Simulation summary

crystal, symmetry, case, functional, remark, result, experiment
Fr2NaInF6, "Fm-3m, cubic", -, PET-MAD-S 1.6 (machine-learned potential), -, mean atomic volume 18 Å³ per atom, -
Cs2CrF6, -, "slab model of the (110) surface, roughly 13 Å in thickness, outermost F sites occupied by H", GGA-PBEsol, -, magnetic moment per atom 0.2 Bohr magnetons per atom, -
AgIr2Cu21, "P2/m, monoclinic", -, HISS, doubtful: it includes the strain energy of another functional's geometry, AgCu7–IrCu7 mixing energy (Pmmm endmembers as reference) 13.45 meV per atom, -
C40 NbSi2, -, "chromium replacing niobium, 11.1% Cr substitution", r²SCAN, -, cell parameter a 4.766 Å; lattice parameter c 6.549 Å; average distance from the impurity site to the 10 nearest atoms 2.631 Å; atomic volume change ΔΩ/Ω_0 -2.045 %, -
(1 0 0) YFeO3 orthoferrite surface, -, 5.5 Å thick film, HSE, "doubtful: the run may have ended in a false, metastable or unconverged electronic or spin state", max. atomic spin moment m_s 2.569 μB, -
Cd6S2Se3Te, "Pm, monoclinic", "neutral cadmium interstitial, simulation box of 24 atoms", r²SCAN, -, maximum host-atom displacement 0.202 Å, -
(11-20) Pd2NiAu surface, "R-3m, rhombohedral", 6.9 Å thick film, r²SCAN, -, vacuum work function 4.8 eV, -
PtNi3Si5, "P3m1, trigonal", "gallium replacing silicon (site 5 of 5), 1 of 20 replaced", GGA-PBEsol, -, DOS within ~0.4 eV of E_F 0.299 states/eV per atom, -
Nb4W2C5, "C2, monoclinic", -, HISS, -, DOS within ~0.4 eV of E_F 0.310 states/eV per atom, -
(11-20) BaRhTeO6 surface, "P312, trigonal", 10.5 Å thick film, WC, -, VBM depth below vacuum 5.6 eV, -
(1 0 0) Rh2O3(II)-type Ga2O3 surface, -, 14.7 Å thick film, HSE, -, calculated minimum direct band gap 4.130 eV, "bulk Ga2O3 (β, C2/m): smallest direct gap = 4.9 eV (ARPES)"
Bi2Sb3GaTe9, Cm, -, SevenNet-l3i5 (machine-learned potential), doubtful: it includes the strain energy of another functional's geometry, E_f -0.2 eV/atom, -
NiV2F12, "P-1, triclinic", "isolated sheet, 1L", PBEsol+DMFT, -, largest persistent d-electron local moment in the paramagnet 1.892 μB; maximum short-time (τ = 0) d-shell moment 1.922 μB, -
Mg2RuPt9, "P4/mmm, tetragonal", "silver replacing platinum (site 3 of 4), 1 of 18 replaced", r²SCAN, -, DOS within ~0.4 eV of E_F 0.881 states/eV per atom, -
(1 1 0) TiIrZn2 surface, "F-43m, cubic", 12.9 Å thick film, optB88-vdW, "doubtful: the cells may differ in a second way, such as a distortion that only some of them made, so their differences needn't come from the stated change", vacuum work function 4.6 eV, -
Ca8N4Se, "I-4m2, tetragonal", "neutral calcium interstitial, simulation box of 26 atoms", LDA, -, calculated width of the largest electronic gap close to E_F 0.244 eV; calculated occupied-unoccupied gap 0.000 eV, -
(1 1 0) Fe3CoNi surface, "P4mm, tetragonal", 5.2 Å thick film, HISS, doubtful: it includes the strain energy of another functional's geometry, surface energy 1.3 J m-2, -
FePt2Au, R-3m, "(11-20) surface, 6.9 Å film", GGA-PBEsol, -, DOS within ~0.2 eV of E_F 0.803 states/eV per atom; spin polarization P close to the Fermi level -25.04 %; max. atomic spin moment m_s 3.172 μB, -
HfVS2Se2, -, "indium replacing vanadium in a sheet, 1 of 6 replaced", HSE, -, substitutional energy 2.2 eV, -
TiPd6Ni, "P4/mmm, tetragonal", "neutral nickel vacancy, simulation box of 32 atoms", r²SCAN, -, DOS within ~0.4 eV of E_F 0.860 states/eV per atom; spin polarization P close to the Fermi level -17.52 %; max. atomic spin moment m_s 1.183 μB, -
Ti5Zn4Al, P4/mmm, "(110) surface, 5.9 Å film", PET-OMat-S (machine-learned potential), -, surface energy 1.6 J m-2, -
ZnVO3, Cmcm, "(010) surface, 20.3 Å film", BEEF-vdW, -, E_vac − E_CBM 4.8 eV, -
Sn4S6SeTe, P3m1, "Ta substituting for Sn (site 4 of 4), 1 in 16", r2SCAN+D3(BJ)-ATM, -, DOS within ~0.4 eV of E_F 0.168 states/eV per atom, -
NaTaN2, "R-3m, rhombohedral", -, HSE, -, calculated energy gap 2.2 eV, -
B4PAs2Sb, "R3m, rhombohedral", "silicon replacing boron (next to 4 As), 1 of 16 replaced", GGA-PBEsol, -, substitutional energy 1.6 eV, -
Fe2CoPt5Ni4, "P1, triclinic", -, HSE, -, DOS within ~0.4 eV of E_F 0.314 states/eV per atom; spin polarization P close to the Fermi level -27.22 %; max. atomic spin moment m_s 3.612 μB, -
Ti5MoCu2, "I4/mmm, tetragonal", -, WC, -, calculated energy gap 0.0 eV, -
Sc2Ir3Zn, "P-3m1, trigonal", -, PET-OMat-S (machine-learned potential), -, lowest ω_opt(Γ) (< 0 if imaginary) 98.82 cm^-1, -
Zr2TiN, Immm, "(100) surface, 8.2 Å film", r²SCAN, -, DOS within ~0.2 eV of E_F 0.928 states/eV per atom, -
Sc2Zr3C4, "C2/m, monoclinic", "tantalum replacing zirconium (6-fold site), 1 of 9 replaced", HISS, -, DOS within ~0.4 eV of E_F 0.211 states/eV per atom, -
RuRh4Al5, "P4/mmm, tetragonal", -, vdW-DF-cx, -, DOS within ~0.2 eV of E_F 0.228 states/eV per atom, -
(10-10) Mg3Y3IrZn2 surface, "P-62m, hexagonal", 6.2 Å thick film, r²SCAN, -, average nearest-neighbour interatomic distance 2.769 Å; extent of the slab's atomic coordinates along the surface normal 4.729 Å; shortest interatomic distance 2.701 Å, -